## the reaction MoO2N* → MoO2* + N* on Mo/N-terminated β-Mo2N(001)
rev-vdW-DF2 results
remark: this method missed its lab check
activation energy (Ea) relative to the adsorbed reactant state: 0.87 eV

## amorphous In-Ga-Zn oxide (In:Ga:Zn = 1:4:1), Zn atom (bonded to 4 O at 1.92 to 2.28 Å), defect-free, quenched sample 1
HSE06 on r2SCAN geometries results
remark: such values missed their lab check; a learned potential made the glass
nuclear quadrupole coupling constant C_Q of ⁶⁷Zn: 33.9 MHz

## arsenic–lanthanum neutral-atom pair in isolation, lowest-lying state found, central collision (b = 0), energy in the centre-of-mass frame
scalar-relativistic CCSD(T) results
remark: not checked against measurements
r_min at 1000 eV: 0.677 Å
r_min at 3000 eV: 0.4767 Å

## amorphous indium gallium oxide with an atomic In:Ga ratio of 2:1, Ga atom (bonded to 6 O; 2.64 Å from the defect) at interstitial H (charge -1; as a hydroxyl; nearest metals Ga at 2.4 Å, In at 2.5 Å, Ga at 2.6 Å, In at 2.6 Å and In at 2.7 Å)
r2SCAN results
remark: not checked against measurements; a learned potential made the glass; metals trap two of the electrons, and in HSE06 such forms are almost never as stable as charge +1; without the cell's charged background, about 0.2 eV higher per unit of positive charge; with the core hole its sign may differ
ΔEB(Ga 1s, initial state) with respect to the pristine-film Ga average: -0.13 eV
initial-state ΔBE(Ga 1s) vs. the same atom without the defect: -0.01 eV

## the aqueous cleavage of the Ga-N bond of [Ga(OH)3-NH2]⁻ (a cluster model of GaN in an alkali) by water, 3 further explicit waters, in pure water, hydrolysis
LC-ωPBE-D3(BJ)/SMD//B3LYP-D4 results
remark: this method missed its lab check; the metal has fewer neighbors than in many solids, so may react far more easily than its film; the metal may hold too few waters; ωB97M-V's barriers on metals are below measured ones
Δ‡G at 25 °C (greatest increase from the reactants or any preceding local minimum): 4.5 kJ mol⁻¹
log10 of the Eyring rate constant per bond (s⁻¹) in pure water at 25 °C: 12.0

## electron-impact fragmentation of PtOF2 gas into the cation PtOF⁺ and the atomic anion F⁻
ωB97M-V//ωB97X-D3(BJ) results
remark: not checked against measurements
thermochemical threshold Eth(0 K): 10.19 eV

## intermediate in the aqueous cleavage of the Si-H bond of Si(GeH3)(OH)2-H (a cluster model of SiGe) by HF, 3 further explicit waters, etchant at 1 mol/L, associative path; at this point: adduct
B3LYP-D4/C-PCM results
distance between the central Si and the leaving H: 1.489 Å
new-bond length d(Si–F): 1.776 Å
angle between the newly bound group and the leaving group at the reaction center: 88 °

## zinc- and titanium-codoped wurtzite Al0.75Sc0.25N, with 8.33% and 8.33% of cation sites occupied, respectively, fully relaxed, single Al28Sc12Ti4Zn4N48 SQS
r2SCAN+rVV10 results
average Born effective charge of Zn perpendicular to the c axis: 1.90 e
mean c-axis Born effective charge of Zn: 2.03 e
average Born effective charge of N perpendicular to the c axis: -2.77 e
mean c-axis Born effective charge of N: -2.97 e

## magnesium- and zirconium-codoped wurtzite GaN, with 16.7% and 16.7% of cation sites occupied, respectively, (0001) film, +2% epitaxial strain, one Ga32Mg8Zr8N48 SQS supercell
r2SCAN results
remark: not checked against measurements
c-axis longitudinal speed of sound under open-circuit conditions: 6.83 km/s

## initially unpassivated aluminum (100) surface with hydrogen adsorbed to an areal density of 12.6 atoms/nm², 1.27 nm^2 surface supercell
r2SCAN+rVV10 results
avg. Bader partial charge prior to modification, surface Al binding 3 added H: 0.00 e
mean net atomic charge (Bader) after modification, surface Al with 3 added H neighbours: 1.41 e
initial mean bond distance to back-bonded Al neighbours, intact bonds, for surface Al that takes up 3 added H: 2.839 Å
mean d(Al–Al) of intact back bonds, post-modification, surface Al with 3 added H: 2.859 Å

## amorphous InGaZnO4 (cooled at 270 K/ps), 96 O atoms, defect-free, quenched sample 1
r2SCAN results
remark: not checked against measurements; a learned potential made the glass
initial-state contribution to the oxygen 1s binding-energy shift, averaged over the 4 atoms bonded to 3 In and referenced to the average of all oxygen atoms: -0.52 eV
initial-state ΔBE(O 1s), avg. of the 6 atoms bonded to 3 In + 1 Ga vs. avg. of all O: 0.13 eV
initial-state ΔBE(O 1s), avg. of the 4 atoms bonded to 3 In + 1 Zn vs. avg. of all O: -0.22 eV
initial-state ΔBE(O 1s), avg. of the 8 atoms bonded to 1 In + 2 Ga vs. avg. of all O: 0.13 eV
average initial-state O 1s binding energy shift of the 5 atoms coordinated by 1 In, 2 Ga and 1 Zn relative to the overall O average: 0.27 eV
average initial-state O 1s binding energy shift of the 14 atoms coordinated by 1 In, 1 Ga and 1 Zn relative to the overall O average: -0.25 eV

## monoclinic (P21/c) Hf0.5Zr0.5O2 with In on 18.8% of the cation sites and compensating vacancies on 4.69% of the O sites, stress-free, one quasi-random Hf13Zr13In6O61 cell
PBEsol results
remark: not checked against measurements
average high-frequency dielectric constant ε∞: 4.97